Calculated properties

## SiHCl₂/TiSi(210) adsorption system (Si-terminated surface, crystal axes chosen so that b < c < a)
rev-vdW-DF2 results
shortest bond from adsorbate Cl to surface Ti: 2.51 Å
shortest bond from adsorbate Si to surface Ti: 2.49 Å
longest Cl-Si bond length within the adsorbate: 2.28 Å
Si-H bond length within the adsorbate: 1.50 Å

## gas-phase reaction W(vinyl)Cl5 → WCl5 + vinyl
a collision-limit estimate on r2SCAN-D4//PBE0-D3(BJ) results
remark: not checked against measurements; spin-orbit coupling is treated only roughly
log10 of an upper bound on the high-pressure rate constant in s⁻¹ (200 °C): 3.2
log10 of an upper bound on the high-pressure rate constant in s⁻¹ (300 °C): 5.9
log10 of an upper bound on the high-pressure rate constant in s⁻¹ (400 °C): 7.8